Simulation summary

Calculations on AlIn₂Te₂S₂ (space group Cm) with PET-OMAD-S (machine-learned potential) yield a lowest optical phonon at the zone centre (negative if imaginary) of 39.19 cm⁻¹.
With hybrid DFT (HSE06), we obtain for delta-Pd₂Al₃ (space group P-3m1) (external pressure of 1.5 GPa) a lowest optical phonon at the zone centre (negative if imaginary) of 151.7 cm⁻¹.
Calculations on InMoO₄F (space group C2/m) (external pressure of 1.5 GPa) with DFT (r2SCAN) yield a lowest optical phonon at the zone centre (negative if imaginary) of 27.52 cm⁻¹, a mean electronic relative permittivity of 3.110 and a long-wavelength refractive index (mean over directions) of 1.764.
Calculations on YCuOS (space group R-3m) with MACE-MPA-0 (machine-learned potential) yield a lowest optical phonon at the zone centre (negative if imaginary) of 73.67 cm⁻¹.